First-principles data

Task: estimate the LAK on r2SCAN geometries result for GaN (space group P63mc) doped with 2.7×10²¹ cm⁻³ Zr (6.25% of the Ga sublattice) (periodic dopants in charge state q = 0, undoped lattice parameters from r2SCAN, w/o SOC) (remark: not checked against measurements; dopant states pin the Fermi level, so the carrier count is an estimate).
Answer: zirconium character of the conduction band edge 0.9 % and CBM exchange splitting ΔE_ex (minority − majority) 0.020 eV

Task: estimate the r²SCAN result for a Ga atom (bonded to 4 O; 3.91 Å from the defect) at interstitial H (charge -1; as H on metal; nearest metals Zn at 1.6 Å, In at 2.4 Å, Ga at 2.9 Å, In at 3.0 Å and In at 3.0 Å) in amorphous In-Ga-Zn oxide (In:Ga:Zn = 4:1:1) (remark: not checked against measurements; a learned potential made the glass; usually not the lowest form at this charge; without the cell's charged background, about 0.2 eV higher per unit of positive charge; with the core hole its sign may differ).
Answer: initial-state contribution to the Ga 1s binding energy shift from the average over Ga atoms in the defect-free film -0.34 eV and defect-induced initial-state shift in the Ga 1s binding energy of the same atom -0.27 eV